Calculated properties

1. triclinic ordered Sn0.5Si0.25Ge0.25O2 in No. 1: DFT-r2SCAN mean atomic volume 16.6 Å³ per atom
2. rhombohedral GaAlO3 in No. 148: DFT-PBEsol mean atomic volume 9.1 Å³ per atom